Calculated properties

La6SbSe5 (space group C2/m)
functional: r2SCAN+rVV10
density of states at the Fermi level with spin-orbit coupling: 0.53 per eV per atom